Calculated properties

1. CoNi5 in P-62m, #189, (0001)-plane biaxial strain: -1%: DFT-PBEsol lattice parameter a 4.201 angstrom, c lattice constant 4.026 angstrom, volumetric mass density 9.508 g/cm3, average nearest-neighbor distance ⟨dNN⟩ 2.423 angstrom, distance from nickel to the closest atom in its first coordination shell 2.420 angstrom, first-shell Ni bond distance (max.) 2.453 angstrom
2. C26H12Br4GaS14 in P2_1/m, #11, (001)-plane biaxial strain: +0.8%: rVV10 electronic DOS in a window of about ±0.4 eV centered on the Fermi energy 0.059 states/eV per atom, total energy per atom referenced to zero strain 0.138 meV per atom, average in-plane stress (tensile positive) 0.125 GPa
3. C6H12N2O4Sn in C2/c, #15: DFT-PBEsol (remark: doubtful) CBM effective mass 7.56 mₑ
4. SrMg2Hg6 in Immm, #71: hybrid DFT (HSE06) electronic DOS in a window of about ±0.2 eV centered on the Fermi energy 0.319 states/eV per atom
5. Ca2MnO3 in Immm, +2.4% uniaxial strain along [010]: hybrid DFT (HSE06) total magnetic moment per atom 0.00 Bohr magnetons per atom
6. C8H14O6Se2 in P-1, #2, cell parameters taken from C8H14O6S2: HSE06+D3 average nearest-neighbor distance ⟨dNN⟩ 1.167 angstrom, mean first-shell distance at the Se site 1.683 angstrom
7. WCo2Ni2Al5 in R3m: hybrid DFT (HSE06) (remark: doubtful: it includes the strain energy of another functional's geometry) enthalpy of formation -0.27 eV per atom
8. PbMgYTaO6 in F-43m, #216: rMS-RPBEl computed Eg^dir 3.422 eV
9. YRhC in P4_2/mmc, #131: DFT-PBEsol electronic DOS in a window of about ±0.2 eV centered on the Fermi energy 0.470 states/eV per atom, G_VRH 63.47 GPa, Hill Young's modulus EH 166.9 GPa, C11 417.5 GPa, C12 87.65 GPa, C13 73.78 GPa
10. TaNbPt2Se6Te2 in P3m1, #156: hybrid DFT (HSE06) electronic DOS in a window of about ±0.4 eV centered on the Fermi energy 0.283 states/eV per atom
11. bismuth nickel oxide in R3c, #161: DFT (r2SCAN) lattice parameter a 5.432 angstrom, c lattice constant 13.23 angstrom, volumetric mass density 9.304 g/cm3, average nearest-neighbor distance ⟨dNN⟩ 2.018 angstrom, distance from nickel to the closest atom in its first coordination shell 1.937 angstrom, first-shell Ni bond distance (max.) 1.959 angstrom
12. HfTi2PdNi3As4 in Pm, #6: MACE-MPA-0 (machine-learned potential) average volume per atom 15.9 Å³ per atom